Calculated properties

Compound & Space group & System & Method & Remark & Result \\
\hline
gallium nitride (GaN) & - & Co interstitial defect, lowest-energy configuration for each charge state & DD-r2SCAN & not checked against measurements & lowest diagonal component of the elastic dipole tensor in its principal axes, for charge state +1 and a Fermi level at the valence band edge (positive if it swells the crystal) 7.4 eV; middle principal elastic dipole moment at charge +1, Fermi level at VBM (sign convention: positive expands the crystal) 15.1 eV; highest elastic dipole principal value for the defect with charge +1, Fermi level at the top of the valence band (expansion positive) 15.1 eV \\
hafnium oxide (HfO₂) & No. 29 & Si interstitial defect, in the lowest-energy configuration along its migration path & HSE06 & a rival form or path lies close; not checked against measurements & lowest diagonal component of the elastic dipole tensor in its principal axes, for charge state +4 and a Fermi level at the valence band edge (positive if it swells the crystal) 9.5 eV; middle principal elastic dipole moment at charge +4, Fermi level at VBM (sign convention: positive expands the crystal) 19.9 eV; highest elastic dipole principal value for the defect with charge +4, Fermi level at the top of the valence band (expansion positive) 45.9 eV \\
4H-SiC & P63mc & Be on C's site, in its lowest form at each charge & r²SCAN & not checked against measurements & lowest diagonal component of the elastic dipole tensor in its principal axes, for charge state -1 and a Fermi level at the valence band edge (positive if it swells the crystal) 6.6 eV; middle principal elastic dipole moment at charge -1, Fermi level at VBM (sign convention: positive expands the crystal) 15.7 eV; highest elastic dipole principal value for the defect with charge -1, Fermi level at the top of the valence band (expansion positive) 19.7 eV \\
alpha-quartz SiO2 & P3221 & C on O's site next to interstitial H, in its lowest form at each charge & r²SCAN & the supercell may bias an open shell's anisotropy; not checked against measurements & lowest principal value of the force dipole tensor at defect charge q = 0 (positive when it dilates the crystal) 0.3 eV; second-largest principal component of the elastic dipole tensor for charge state 0 (positive if the defect expands the lattice) 0.9 eV; elastic dipole tensor, max. principal value (q = 0, > 0 for expansion) 6.3 eV \\
corundum (alumina) & - & Zr interstitial defect, in the lowest-energy configuration along its migration path & HSE06 & a rival form or path lies close; not checked against measurements & lowest diagonal component of the elastic dipole tensor in its principal axes, for charge state +2 and a Fermi level at the valence band edge (positive if it swells the crystal) 36.3 eV; middle principal elastic dipole moment at charge +2, Fermi level at VBM (sign convention: positive expands the crystal) 36.3 eV; highest elastic dipole principal value for the defect with charge +2, Fermi level at the top of the valence band (expansion positive) 62.1 eV \\
rutile GeO2 & P42/mnm & interstitial F, in the lowest form on its migration path & r²SCAN & a rival form or path lies close; not checked against measurements & lowest diagonal component of the elastic dipole tensor in its principal axes, for charge state +1 and a Fermi level at the valence band edge (positive if it swells the crystal) 11.3 eV; middle principal elastic dipole moment at charge +1, Fermi level at VBM (sign convention: positive expands the crystal) 15.6 eV; highest elastic dipole principal value for the defect with charge +1, Fermi level at the top of the valence band (expansion positive) 24.8 eV \\
silicon (Si) & - & Ti interstitial defect, lowest-energy configuration for each charge state & DD-r2SCAN & - & lowest principal value of the force dipole tensor at defect charge q = 0 (positive when it dilates the crystal) 3.4 eV; second-largest principal component of the elastic dipole tensor for charge state 0 (positive if the defect expands the lattice) 3.7 eV; elastic dipole tensor, max. principal value (q = 0, > 0 for expansion) 3.7 eV \\
A-lanthanum oxide & - & substitutional Cu impurity at the La site, lowest-energy configuration for each charge state & r²SCAN & the supercell may bias an open shell's anisotropy; not checked against measurements & lowest diagonal component of the elastic dipole tensor in its principal axes, for charge state -1 and a Fermi level at the valence band edge (positive if it swells the crystal) -7.8 eV; middle principal elastic dipole moment at charge -1, Fermi level at VBM (sign convention: positive expands the crystal) 0.2 eV; highest elastic dipole principal value for the defect with charge -1, Fermi level at the top of the valence band (expansion positive) 2.5 eV \\
zinc oxide (ZnO) & - & O interstitial, lowest-energy configuration for each charge state & DD-r2SCAN & not checked against measurements & lowest principal value of the force dipole tensor at defect charge q = 0 (positive when it dilates the crystal) 9.3 eV; second-largest principal component of the elastic dipole tensor for charge state 0 (positive if the defect expands the lattice) 9.6 eV; elastic dipole tensor, max. principal value (q = 0, > 0 for expansion) 12.8 eV \\
IGZO (InGaZnO₄) & No. 10 & Li–Zn complex (Li_Zn–Zn_Ga), ordered cation arrangement, most stable geometry at each charge q & r²SCAN & the supercell may bias an open shell's anisotropy; not checked against measurements & lowest diagonal component of the elastic dipole tensor in its principal axes, for charge state -1 and a Fermi level at the valence band edge (positive if it swells the crystal) -1.8 eV; middle principal elastic dipole moment at charge -1, Fermi level at VBM (sign convention: positive expands the crystal) 1.4 eV; highest elastic dipole principal value for the defect with charge -1, Fermi level at the top of the valence band (expansion positive) 1.7 eV \\
beta-Ga2O3 & C2/m & Ca on Ga's site, in its lowest form at each charge & HSE06 & not checked against measurements & lowest diagonal component of the elastic dipole tensor in its principal axes, for charge state -1 and a Fermi level at the valence band edge (positive if it swells the crystal) 12.8 eV; middle principal elastic dipole moment at charge -1, Fermi level at VBM (sign convention: positive expands the crystal) 14.1 eV; highest elastic dipole principal value for the defect with charge -1, Fermi level at the top of the valence band (expansion positive) 16.6 eV \\
monoclinic ZrO2 & P21/c & Sr on Zr's site, in its lowest form at each charge & HSE06 & not checked against measurements & lowest diagonal component of the elastic dipole tensor in its principal axes, for charge state -2 and a Fermi level at the valence band edge (positive if it swells the crystal) 10.6 eV; middle principal elastic dipole moment at charge -2, Fermi level at VBM (sign convention: positive expands the crystal) 18.0 eV; highest elastic dipole principal value for the defect with charge -2, Fermi level at the top of the valence band (expansion positive) 25.4 eV \\
β-Si3N4 & P63/m & interstitial Fe, in the lowest form on its migration path & HSE06 & the supercell may bias an open shell's anisotropy; not checked against measurements & lowest diagonal component of the elastic dipole tensor in its principal axes, for charge state +1 and a Fermi level at the valence band edge (positive if it swells the crystal) 2.6 eV; middle principal elastic dipole moment at charge +1, Fermi level at VBM (sign convention: positive expands the crystal) 2.6 eV; highest elastic dipole principal value for the defect with charge +1, Fermi level at the top of the valence band (expansion positive) 3.5 eV \\
rhombohedral lanthanum aluminate & No. 167 & F interstitial defect, in the lowest-energy configuration along its migration path & HSE06 & rough, as the host's stress is far from linear; a rival form or path lies close; depends on the cell's size; not checked against measurements & lowest diagonal component of the elastic dipole tensor in its principal axes, for charge state -1 and a Fermi level at the valence band edge (positive if it swells the crystal) 4.7 eV; middle principal elastic dipole moment at charge -1, Fermi level at VBM (sign convention: positive expands the crystal) 7.1 eV; highest elastic dipole principal value for the defect with charge -1, Fermi level at the top of the valence band (expansion positive) 41.7 eV \\
aluminum nitride (AlN) & - & substitutional Ir impurity at the Al site, lowest-energy configuration for each charge state & HSE06 & not checked against measurements & lowest diagonal component of the elastic dipole tensor in its principal axes, for charge state +1 and a Fermi level at the valence band edge (positive if it swells the crystal) 2.2 eV; middle principal elastic dipole moment at charge +1, Fermi level at VBM (sign convention: positive expands the crystal) 5.3 eV; highest elastic dipole principal value for the defect with charge +1, Fermi level at the top of the valence band (expansion positive) 8.7 eV \\
cubic yttrium oxide & No. 206 & N–vacancy complex (N_O–V_O), lowest-energy configuration for each charge state & DD-r2SCAN & not checked against measurements & lowest diagonal component of the elastic dipole tensor in its principal axes, for charge state -1 and a Fermi level at the valence band edge (positive if it swells the crystal) 3.6 eV; middle principal elastic dipole moment at charge -1, Fermi level at VBM (sign convention: positive expands the crystal) 4.7 eV; highest elastic dipole principal value for the defect with charge -1, Fermi level at the top of the valence band (expansion positive) 7.2 eV \\
zinc-blende Si₀.₅Ge₀.₅ & - & B–vacancy complex (B_Ge–V_Si), ordered alloy, lowest-energy configuration for each charge state & HSE06 & the spin is unsure; not checked against measurements & lowest diagonal component of the elastic dipole tensor in its principal axes, for charge state -1 and a Fermi level at the valence band edge (positive if it swells the crystal) -15.0 eV; middle principal elastic dipole moment at charge -1, Fermi level at VBM (sign convention: positive expands the crystal) -15.0 eV; highest elastic dipole principal value for the defect with charge -1, Fermi level at the top of the valence band (expansion positive) -7.2 eV \\
rock-salt TiN & Fm-3m & O on N's site next to a vacancy of N, in the lowest form on its migration path & PBEsol & a rival form or path lies close; not checked against measurements & lowest eigenvalue of the elastic dipole tensor (positive for lattice expansion) 0.3 eV; intermediate eigenvalue of the elastic dipole tensor (positive for lattice expansion) 0.5 eV; largest principal value of the elastic dipole tensor (positive for lattice expansion) 0.7 eV \\
aluminum arsenide (AlAs) & - & substitutional O impurity at the As site, lowest-energy configuration for each charge state & HSE06 & not checked against measurements & lowest diagonal component of the elastic dipole tensor in its principal axes, for charge state +1 and a Fermi level at the valence band edge (positive if it swells the crystal) -13.7 eV; middle principal elastic dipole moment at charge +1, Fermi level at VBM (sign convention: positive expands the crystal) -13.7 eV; highest elastic dipole principal value for the defect with charge +1, Fermi level at the top of the valence band (expansion positive) -0.8 eV \\
alpha-molybdenum disilicide & No. 139 & substitutional Ni impurity at the Mo site & PBEsol & not checked against measurements & lowest eigenvalue of the elastic dipole tensor (positive for lattice expansion) -4.6 eV; intermediate eigenvalue of the elastic dipole tensor (positive for lattice expansion) -2.4 eV; largest principal value of the elastic dipole tensor (positive for lattice expansion) -2.4 eV \\
Pt & Fm-3m & Cu on Pt's site next to a vacancy of Pt, in the lowest form on its migration path & PBEsol & a rival form or path lies close; this method missed its lab check & lowest eigenvalue of the elastic dipole tensor (positive for lattice expansion) -17.9 eV; intermediate eigenvalue of the elastic dipole tensor (positive for lattice expansion) -17.7 eV; largest principal value of the elastic dipole tensor (positive for lattice expansion) -17.7 eV \\
gallium arsenide (GaAs) & - & H interstitial defect, in the lowest-energy configuration along its migration path & HSE06 & the same calculation in r2SCAN missed its lab check & lowest diagonal component of the elastic dipole tensor in its principal axes, for charge state +1 and a Fermi level at the valence band edge (positive if it swells the crystal) 4.6 eV; middle principal elastic dipole moment at charge +1, Fermi level at VBM (sign convention: positive expands the crystal) 4.6 eV; highest elastic dipole principal value for the defect with charge +1, Fermi level at the top of the valence band (expansion positive) 8.5 eV \\
anatase TiO2 & I41/amd & Mg on Ti's site next to N on O's site, in its lowest form at each charge & HSE06 & the pair may not be bound; not checked against measurements & lowest diagonal component of the elastic dipole tensor in its principal axes, for charge state -3 and a Fermi level at the valence band edge (positive if it swells the crystal) 4.0 eV; middle principal elastic dipole moment at charge -3, Fermi level at VBM (sign convention: positive expands the crystal) 15.4 eV; highest elastic dipole principal value for the defect with charge -3, Fermi level at the top of the valence band (expansion positive) 18.5 eV \\
zircon-type hafnium silicate & - & substitutional Bi impurity at the Hf site, lowest-energy configuration for each charge state & DD-r2SCAN & not checked against measurements & lowest diagonal component of the elastic dipole tensor in its principal axes, for charge state -1 and a Fermi level at the valence band edge (positive if it swells the crystal) 21.9 eV; middle principal elastic dipole moment at charge -1, Fermi level at VBM (sign convention: positive expands the crystal) 21.9 eV; highest elastic dipole principal value for the defect with charge -1, Fermi level at the top of the valence band (expansion positive) 22.8 eV \\
magnesium oxide (MgO) & - & H interstitial defect, in the lowest-energy configuration along its migration path & PBEsol & a rival form or path lies close; not checked against measurements & lowest diagonal component of the elastic dipole tensor in its principal axes, for charge state +1 and a Fermi level at the valence band edge (positive if it swells the crystal) 1.3 eV; middle principal elastic dipole moment at charge +1, Fermi level at VBM (sign convention: positive expands the crystal) 6.7 eV; highest elastic dipole principal value for the defect with charge +1, Fermi level at the top of the valence band (expansion positive) 6.7 eV \\
carbon (C) & No. 227 & B–Si complex (B_C–Si_C), lowest-energy configuration for each charge state & DD-r2SCAN & - & lowest diagonal component of the elastic dipole tensor in its principal axes, for charge state +1 and a Fermi level at the valence band edge (positive if it swells the crystal) 17.4 eV; middle principal elastic dipole moment at charge +1, Fermi level at VBM (sign convention: positive expands the crystal) 35.4 eV; highest elastic dipole principal value for the defect with charge +1, Fermi level at the top of the valence band (expansion positive) 35.4 eV \\
gallium phosphide (GaP) & - & substitutional O impurity at the P site, lowest-energy configuration for each charge state & DD-r2SCAN & not checked against measurements & lowest diagonal component of the elastic dipole tensor in its principal axes, for charge state -1 and a Fermi level at the valence band edge (positive if it swells the crystal) -15.8 eV; middle principal elastic dipole moment at charge -1, Fermi level at VBM (sign convention: positive expands the crystal) -11.3 eV; highest elastic dipole principal value for the defect with charge -1, Fermi level at the top of the valence band (expansion positive) 0.8 eV \\
bixbyite indium oxide & - & F–F complex (F_O–Fᵢ), lowest-energy configuration for each charge state & DD-r2SCAN & not checked against measurements & lowest principal value of the force dipole tensor at defect charge q = 0 (positive when it dilates the crystal) 3.9 eV; second-largest principal component of the elastic dipole tensor for charge state 0 (positive if the defect expands the lattice) 9.3 eV; elastic dipole tensor, max. principal value (q = 0, > 0 for expansion) 10.8 eV \\
cubic boron nitride & - & C–O complex (C_N–O_N), lowest-energy configuration for each charge state & DD-r2SCAN & not checked against measurements & lowest principal value of the force dipole tensor at defect charge q = 0 (positive when it dilates the crystal) 4.9 eV; second-largest principal component of the elastic dipole tensor for charge state 0 (positive if the defect expands the lattice) 5.2 eV; elastic dipole tensor, max. principal value (q = 0, > 0 for expansion) 6.9 eV \\